Simulation summary

Crystal; Symmetry; System; Functional; Remark; Result
GeSi3; C2/m; neutral interstitial H (H_i), 32-atom cell; DFT-LDA; -; "calculated maximum bandgap in the neighbourhood of the Fermi energy 0.245 eV; calculated energy gap between occupied and unoccupied states 0.000 eV"
pyrite-type SiP2; Pa-3; B substituting for P (B_P), 1 in 16; r2SCAN meta-GGA; -; N(E) within ~0.4 eV of EF 0.193 states/eV per atom
TaV4Cr; F-43m; Mo substituting for Ta (Mo_Ta), 1 in 4; r2SCAN meta-GGA; -; energy of substitution 0.50 eV
LiPd7; Fm-3m; neutral Pd vacancy (V_Pd) (next to 2 Li and 10 Pd), 32-atom cell; optB88-vdW; doubtful; N(E) within ~0.4 eV of EF 1.143 states/eV per atom